A C atom (bonded to H, N and 2 C; one of 4 alike) of intact adsorbed bis(N,N'-diisopropylacetamidinato)magnesium on α-cristobalite SiO2(101) surface with 4.9 single silanol groups per nm² (at a coverage of 0.61/nm²) was studied in HSE06 ΔSCF on r2SCAN+rVV10 geometries (remark: not checked against measurements; at best metastable, as a reacted form is lower), where its core-level C 1s binding-energy shift (relative to C bonded to H, N and 2 C in gaseous Mg(iPr-amd)2) equals 0.08 eV.